Q: What does PBEsol give for Sc4RhAu2Ga [R-3m] (at 4.5 GPa)?
A: The computed band-gap energy is 0.00 eV.

Q: What does PBEsol give for tetragonal Ti₂Ag [I4/mmm]?
A: The near-Fermi-level density of states (DOS, window half-width ≈ 0.2 eV) is 0.728 states/eV per atom and the avg. Fermi velocity vF is 3.214 10⁵ m/s.

Task: estimate the rVV10 result for triclinic C₈H₁₆N₂O₈S₂ [P1̄] (-1% [001] uniaxial strain) (remark: doubtful).
Answer: directional harmonic mean hole mass ⟨1/mh*⟩⁻¹ 8.006 m_e

Task: estimate the r²SCAN+D3(BJ) result for monoclinic NiNb₂S₄Se₂ [C2/m].
Answer: near-Fermi-level density of states (DOS, window half-width ≈ 0.2 eV) 0.175 states/eV per atom